| compound | space group | case | theory | remark | result |
|---|---|---|---|---|---|
| ordered AlAs0.875Sb0.125 | #8 | Pb_{Al} (site 5 of 8), on 1 of 16 sublattice sites | HSE06 | doubtful: the k-mesh, or the interpolation on it, may be too coarse | calculated widest gap near the Fermi level 0.657 eV; net spin moment of the cell 0.000 μB; largest spin moment on one atom 0.000 μB |
| IrAu8 | I4/mmm | (110) surface, 6.1 Å film | PBEsol | - | work function 5.3 eV |
| Sc4Ru3Ga | R-3m | - | PBEsol | - | elastic constant C33 226.0 GPa; elastic constant C44 56.30 GPa; Poisson's ratio (Hill average) 0.333; longitudinal speed of sound in a polycrystal 5.457 km/s; transverse speed of sound in a polycrystal 2.729 km/s; elastic Debye temperature 359.1 K |
| ordered Al0.75Ga0.25P0.5Sb0.5 | #6 | - | HSE12 | - | calculated band gap 1.0 eV |
| SrAuZn | #62 | - | HSE06 | - | calculated band gap 0.0 eV |
| BaRuP | #129 | (101) surface plane, 11.2 Å thick layer | optB88-vdW | - | density of states within about 0.2 eV of the Fermi level 0.738 states/eV per atom |
| Pt3In7 | #229 | vanadium substitutional on indium (4-fold site), on 1 of 28 sublattice sites | HSE12s | doubtful | net spin moment of the cell 3.097 μB |
| TaRuP | #62 | Ir_{Ru}, on 1 of 8 sublattice sites | r2SCAN | - | density of states within about 0.4 eV of the Fermi level 0.329 states/eV per atom |